Computed values

Calculations on Mg₃Se₅TeZn₃ (space group P3m1) with HSE06 yield a calculated lowest direct bandgap of 1.726 eV.

Calculations on GaIn₂N₃ (space group P4̄m2) with PBEsol yield an elastic stiffness constant C44 of 92.34 GPa, a Hill-averaged Poisson ratio of 0.311, an empirically estimated Vickers hardness of 9.751 GPa, a v_L (polycrystal) of 5.912 km/s, a v_t (polycrystal) of 3.095 km/s and a θ_D from the mean sound velocity of 427.5 K.

With r2SCAN+rVV10, we obtain for B₂N₃Sc (space group P6̄m2) an E_f of -0.41 eV per atom.

Calculations on InV₃ (space group P4/mmm) (on the lattice of Nb3In) with HSE06 yield a near-Fermi-level density of states (DOS, window half-width ≈ 0.2 eV) of 0.699 states/eV per atom and an avg. Fermi velocity v_F of 3.026 10⁵ m/s.

Calculations on LiAg2PCl6 (space group R3) with r²SCAN yield an E_f of -0.93 eV per atom.

With r²SCAN, we obtain for lutetium(III) oxide (space group Cmcm) (-2% biaxial strain in the (010) plane) a calculated lowest direct bandgap of 2.934 eV. In the lab, unstrained Lu2O3 (cubic, Ia-3) shows a band gap of 5.8 eV.

Calculations on CoIn₂Sc₃ (space group P4/mmm) (at 15 GPa) with WC yield a near-Fermi-level density of states (DOS, window half-width ≈ 0.2 eV) of 0.554 states/eV per atom.

With r²SCAN, we obtain for GeHf₂Si₃ (space group Amm2) a mass density of 8.585 g/cm³, a mean NN distance of 2.592 Å, a unit-cell parameter a of 3.662 Å, a lattice constant b of 3.680 Å, a unit cell dimension c of 14.75 Å and a Hf-site bond length averaged over the 10 nearest neighbours of 2.805 Å.